First-principles data

transition-state theory on optB88-vdW//r2SCAN+rVV10 run on amorphous HfO2 with 6.7 OH per nm², tris(cyclopentadienyl)lanthanum adsorbed on a full inhibitor layer of aniline (bound by aniline + OH* → C6H6N* + H2O; 4.2 per nm²), 1.19 nm² cell, gas at 10 Pa (remark: not checked against measurements; one patch of a glass that a learned potential made; with estimated vibrations) finished: log10(equilibrium coverage) of the molecularly adsorbed species at 250 °C, as a fraction of sites and with reactions neglected = -3.7
transition-state theory on optB88-vdW//r2SCAN+rVV10 run on clean TiN(100), tricarbonyl(cycloheptatriene)molybdenum adsorbed on a full inhibitor layer of trimethoxy(propyl)silane (bound by Si(nPr)(OMe)3 → SiC5H13O2* + CH3O*; 1.7 per nm²), less one molecule per cell,, 1.78 nm² cell, gas at 10 Pa (remark: not checked against measurements; with estimated vibrations) finished: log10(equilibrium coverage) of the molecularly adsorbed species at 250 °C, as a fraction of sites and with reactions neglected = 0.0